Calculated properties

| compound | symmetry | case | functional | remark | result |
|---|---|---|---|---|---|
| AlNi | Pm-3m, cubic | random substitution of aluminum by niobium, defect site fraction 6.1/100 overall, 12% on Al sites, spin-polarized with FM initial guess | PBEsol | - | approximate Ni share of the projected DOS at the Fermi level 76 %; approximate Al share of the projected DOS at the Fermi level 5 %; approximate Nb share of the projected DOS at the Fermi level 19 % |
| Cu | Fm-3m, cubic | random substitution of copper by indium, concentration of 25.0 per 100 host sites | r2SCAN on PBEsol geometries | the lattice partly rebuilt itself on relaxing; a cell changed shape, which a film might not allow | approximate Cu share of the projected DOS at the Fermi level 69 %; approximate In share of the projected DOS at the Fermi level 31 % |
| Ru | P6_3/mmc, hexagonal | random substitution of ruthenium by germanium, concentration of 6.2 per 100 host sites | r2SCAN on PBEsol geometries | - | approximate Ru share of the projected DOS at the Fermi level 99 %; approximate Ge share of the projected DOS at the Fermi level 1 % |
| Al3Sc | Pm-3m | randomly placed Cu atoms on Al sites, 5.8 per 100 lattice sites, or 8% of the Al sites | r2SCAN on PBEsol geometries | - | approximate Sc share of the projected DOS at the Fermi level 68 %; approximate Al share of the projected DOS at the Fermi level 24 %; approximate Cu share of the projected DOS at the Fermi level 8 % |
| Ta | Im-3m, cubic | random substitution of tantalum by silver, concentration of 3.0 per 100 host sites | r2SCAN on PBEsol geometries | - | approximate Ta share of the projected DOS at the Fermi level 99 %; approximate Ag share of the projected DOS at the Fermi level 1 % |
| Al | Fm-3m, cubic | random substitution of aluminum by indium, concentration of 25.0 per 100 host sites | r2SCAN on PBEsol geometries | a cell changed shape, which a film might not allow | approximate Al share of the projected DOS at the Fermi level 48 %; approximate In share of the projected DOS at the Fermi level 52 % |
| Si2Ti | Fddd, orthorhombic | random substitution of titanium by tantalum, defect-to-lattice-site ratio 11.9:100, corresponding to 36% of the titanium positions | r2SCAN on PBEsol geometries | - | approximate Ti share of the projected DOS at the Fermi level 55 %; approximate Si share of the projected DOS at the Fermi level 18 %; approximate Ta share of the projected DOS at the Fermi level 27 % |
| Rh | Fm-3m | randomly placed Ge atoms on Rh sites, 2.9 per 100 lattice sites | r2SCAN on PBEsol geometries | - | approximate Rh share of the projected DOS at the Fermi level 100 %; approximate Ge share of the projected DOS at the Fermi level 0.0 % |
| NiSi2 | Fm-3m, cubic | random substitution of silicon by aluminum, defect-to-lattice-site ratio 2.9:100, corresponding to 4% of the silicon positions | r2SCAN on PBEsol geometries | - | approximate Ni share of the projected DOS at the Fermi level 66 %; approximate Si share of the projected DOS at the Fermi level 34 %; approximate Al share of the projected DOS at the Fermi level 1 % |
| Al2Cu | I4/mcm, tetragonal | random substitution of aluminum by magnesium, defect-to-lattice-site ratio 2.9:100, corresponding to 4% of the aluminum positions | r2SCAN on PBEsol geometries | - | approximate Cu share of the projected DOS at the Fermi level 55 %; approximate Al share of the projected DOS at the Fermi level 44 %; approximate Mg share of the projected DOS at the Fermi level 1 % |
| Mo | Im-3m, cubic | random substitution of molybdenum by hafnium, concentration of 12.0 per 100 host sites | r2SCAN on PBEsol geometries | - | approximate Mo share of the projected DOS at the Fermi level 90 %; approximate Hf share of the projected DOS at the Fermi level 10 % |
| Ir | Fm-3m | randomly placed Ar atoms on Ir sites, 2.9 per 100 lattice sites | r2SCAN on PBEsol geometries | - | approximate Ir share of the projected DOS at the Fermi level 99 %; approximate Ar share of the projected DOS at the Fermi level 1 % |
| Al3Zr | I4/mmm, tetragonal | F atoms randomly occupying interstitial sites, D023 phase, concentration of 5.8 per 100 lattice sites | r2SCAN on PBEsol geometries | - | approximate Zr share of the projected DOS at the Fermi level 73 %; approximate Al share of the projected DOS at the Fermi level 25 %; approximate F share of the projected DOS at the Fermi level 2 % |
| CoSi2 | Fm-3m | randomly placed Pd atoms on Co sites, 12.1 per 100 lattice sites, or 36% of the Co sites | r2SCAN on PBEsol geometries | - | approximate Co share of the projected DOS at the Fermi level 50 %; approximate Si share of the projected DOS at the Fermi level 32 %; approximate Pd share of the projected DOS at the Fermi level 17 % |
| TiN | Fm-3m | randomly placed Mo atoms on Ti sites, 2.9 per 100 lattice sites, or 6% of the Ti sites | r2SCAN on PBEsol geometries | - | approximate Ti share of the projected DOS at the Fermi level 82 %; approximate N share of the projected DOS at the Fermi level 11 %; approximate Mo share of the projected DOS at the Fermi level 6 % |
| W | Im-3m, cubic | random substitution of tungsten by ruthenium, concentration of 6.0 per 100 host sites | r2SCAN on PBEsol geometries | - | approximate W share of the projected DOS at the Fermi level 85 %; approximate Ru share of the projected DOS at the Fermi level 15 % |